orthorhombic CdMgSe₅Zn₃ (Imm2), neutral antisite Cd on the Zn sublattice (Cd_Zn) (site 2 of 3), 30-atom cell by r2SCAN => average nearest-neighbor outward relaxation at the defect site 0.160 Å, greatest distance moved by any host atom 0.172 Å
rhombohedral CHfNNb (R3m), Hf-site Zr (Zr_Hf), 14.3% Zr by AM05 => electronic density of states near the Fermi level (within about 0.4 eV) 0.321 states/eV per atom
Cu3Au-type Ag₃Au, (111) facet, 9.4 Å film by PBEsol+D3(BJ) (remark: doubtful) => electronic density of states near the Fermi level (within about 0.2 eV) 0.211 states/eV per atom
Pd3P2S8 (P-3m1), sheet, 2 layers by r2SCAN+D3(BJ) => mean NN distance 2.099 Å, thickness between the outermost atoms 15.96 Å, average spacing between adjacent layers 7.304 Å
hexagonal S₂Se₂VW (P-6m2), S-site As (As_S), 1 in 8 by PBE+D3(BJ) => electronic density of states near the Fermi level (within about 0.4 eV) 0.383 states/eV per atom, spin polarization P close to the Fermi level -8.95 %, net spin magnetic moment per cell 3.205 μ_B, largest on-site spin moment 0.771 μ_B
chalcopyrite As₂CdGe, (110) facet, 4.2 Å film by PET-OMat-S (machine-learned potential) => surface energy per unit area 0.4 J/m²
TaW₂, slab model of the (001) surface, about 14 Å thick ({110} on the underlying cubic axes) by PBEsol => unit-cell parameter a 3.181 Å, cell parameter along the b axis 4.528 Å, mean NN distance 2.712 Å, thickness between the outermost atoms 11.18 Å
rhombohedral As₂PbSe₂Te₂ (R-3m) by PET-OMAD-S (machine-learned potential) (remark: doubtful: it includes the strain energy of another functional's geometry) => E_f -0.2 eV/atom
Pt2GeSi (Pm), Pd substituting for Pt (site 2 of 8), 1 in 16 by PBEsol => unit-cell parameter a 5.679 Å, cell parameter along the b axis 3.628 Å, length of lattice vector c 12.05 Å, ⟨d_NN⟩ (dopant site, 10-fold coordination) 2.684 Å, change in average atomic volume -0.168 %
orthorhombic Al₂CoNi (Pmma), neutral antisite Co on the Ni sublattice (Co_Ni), 32-atom cell, from the pure elements by PBEsol => formation energy 0.2 eV
tetragonal Al₂BLaRu₂ (P4/mmm), neutral antisite Ru on the Al sublattice (Ru_Al), 24-atom cell, from the pure elements by r2SCAN => formation energy 2.5 eV
W2Se3Te (C2/m), sheet, 1 layer by HSE06@PBE (remark: doubtful) => ionization potential 5.3 eV